First-principles data

r2SCAN gives VTi₃C₂Si₂ in Pm, No. 6 a mean bond length between the Ti site and its 3 nearest neighbours of 2.115 angstrom. r2SCAN gives TiTaC in Cm, No. 8 a mean bond length between the Ti site and its 3 nearest neighbours of 2.146 angstrom.